Simulation summary

1. low-density amorphous InGaZnO4 (mass density 5.53 g/cm³) containing an O_i defect, at a site where it rests at charge 0 as a peroxide ion, with O bonded to Zn at 2.06 Å, Ga at 2.23 Å, In at 2.43 Å, and O bonded to Zn at 2.03 Å, In at 2.19 Å: r²SCAN (remark: a learned potential made the glass; not checked against measurements, and a related check on crystals missed; the RPA puts such levels lower in energy; one site in one model) transition level below conduction band (0/-2) 0.74 eV